Simulation summary

one-shot HSE06 on r2SCAN+rVV10 orbitals and geometries run on unsupported (101) nanosheet comprising 6 cationic layers of t-HfO2 (P42/nmc), indexed on a 3.6 × 3.6 × 5.2 Å cell, with 2 H2O taken up on each face per 45 Å² cell (remark: not checked against measurements; sensitive to the arrangement of H; the k-mesh can miss a band edge) finished: bulk-based electron affinity of the surface with the higher vacuum level = 1.87 eV, χ (bulk CBM, lower-E_vac side) = 1.79 eV
r2SCAN+rVV10 run on AbA/BaB/AbA/BaB-stacked 4-layer WS2, sites lettered from the bottom, anions in capitals finished: lattice const. (fixed to the 1L value) = 3.173 angstrom